Calculated properties

When neutral V<sub>Ni</sub> in hexagonal Ni<sub>2</sub>Si<sub>3</sub> (P6<sub>3</sub>/mmc, no. 194) (40-atom host supercell) is calculated with DFT-PBEsol, the density of states within about 0.4 eV of the Fermi energy is 0.289 states/eV per atom.

We ran r2SCAN-L on a neutral Si vacancy in TaSiC2 (P-4m2) (32-atom cell) and found that its density of states within about 0.4 eV of the Fermi energy is 0.318 states/eV per atom.

When tetragonal GaRu<sub>5</sub>Zr<sub>4</sub> (P4/mmm, no. 123) is calculated with BEEF-vdW, the density of states within about 0.4 eV of the Fermi energy is 0.326 states/eV per atom.

We ran DFT-PBEsol on neutral V<sub>Rh</sub> in tetragonal RhScLaSi<sub>2</sub> (I-4m2, no. 119) (25-atom host supercell) and found that its density of states within about 0.4 eV of the Fermi energy is 0.448 states/eV per atom.

When Bi<sub>Si</sub> in tetragonal Nb<sub>3</sub>Si<sub>2</sub> (P4/mbm, no. 127) (1-in-12 replacement) is calculated with rev-vdW-DF2, the density of states within about 0.4 eV of the Fermi energy is 0.613 states/eV per atom.

We ran DFT-r2SCAN on tetragonal VNb<sub>2</sub>O<sub>6</sub> (P4<sub>2</sub>/mnm, no. 136) (remark: not the ground state) and found that its density of states within about 0.4 eV of the Fermi energy is 0.274 states/eV per atom, its electron spin polarization in an energy window around E<sub>F</sub> is 72.05 % and its highest spin magnetic moment among all atomic sites is 2.029 Bohr magnetons.

When neutral V<sub>Ag</sub> in tetragonal AgLaMgSi<sub>2</sub> (I-4m2, no. 119) (25-atom host supercell) is calculated with HSEsol, the density of states within about 0.4 eV of the Fermi energy is 0.305 states/eV per atom.

We ran DFT-PBEsol on Si substituting for P (8-fold site) in WP2 (C2/m) (1 in 24) and found that its density of states within about 0.4 eV of the Fermi energy is 0.312 states/eV per atom.

We ran DFT-HSE06 on monoclinic SnAu<sub>2</sub>SrBa (C2, no. 5) and found that its density of states within about 0.4 eV of the Fermi energy is 0.257 states/eV per atom.

When orthorhombic Ni<sub>6</sub>CoGe (Amm2, no. 38) (distant dopant pair) is calculated with DFT (LDA), the density of states within about 0.4 eV of the Fermi energy is 1.343 states/eV per atom, the electron spin polarization in an energy window around E<sub>F</sub> is -41.47 %, the net μ<sub>spin</sub> per cell is 7.175 Bohr magnetons and the highest spin magnetic moment among all atomic sites is 1.676 Bohr magnetons.

We ran DFT-PBEsol on neutral Ga<sub>Ti</sub> (next to 3 As, 3 Ga and 2 Ti) in hexagonal Ga<sub>3</sub>Ti<sub>10</sub>As<sub>3</sub> (P-62m, no. 189) (48-atom host supercell) and found that its density of states within about 0.4 eV of the Fermi energy is 0.775 states/eV per atom.

We ran DFT (LDA) on a neutral Mg vacancy in Sr3MgAl8 (R3m) (48-atom cell) and found that its density of states within about 0.4 eV of the Fermi energy is 0.546 states/eV per atom.